Computed values

wurtzite aluminium nitride in P6_3mc, pair made of Mg incorporated on the Al sublattice and Sc incorporated on the Al sublattice, charge 0, spin 1/2, about Cs symmetry, nucleus: Al with 4 N at 1.89 to 1.90 Å, 2.86 Å from the atom with the most spin; r2SCAN on HSE06 geometries; quadrupole coupling eQVzz/h of ²⁷Al: 1.66 MHz; net spin on the atom (in its Voronoi cell): -0.004 electrons
corundum (aluminium oxide), pair made of C incorporated on the O sublattice and Ga incorporated on the Al sublattice, charge 0, spin 1, about C1 symmetry, nucleus: Al with 5 O at 1.85 to 1.99 Å and 1 C at 1.94 Å, 1.94 Å from the atom with the most spin; PBEsol on HSE06 geometries; quadrupole coupling eQVzz/h of ²⁷Al: -9.55 MHz; net spin on the atom (in its Voronoi cell): 0.036 electrons